DFT results

When an In atom (bonded to 5 O; to 6 O without the defect; 2.29 Å from the defect) at an O vacancy (charge +2; the missing O was bonded to 2 In and 2 Zn; nearest metals Zn at 2.2 Å, In at 2.3 Å, In at 2.4 Å, Zn at 2.5 Å and Zn at 3.4 Å) in amorphous InGaZnO4 is calculated with LAK on r2SCAN geometries (remark: such values missed their lab check, which had only other elements; a learned potential made the glass), the ¹¹⁵In quadrupole coupling C_Q (eQV_zz/h) is -210 MHz.
We ran RPBE//rev-vdW-DF2 on CO adsorbed on the Ru(0001) surface precovered with 5.9 × 10^14 N atoms/cm² (1.02 nm² cell) (remark: the same calculation in rev-vdW-DF2 missed its lab check on clean surfaces) and found that its adsorbate binding energy (negative = attractive) is -1.44 eV and its adsorption energy penalty vs. the clean surface (positive = weaker binding) is 0.21 eV.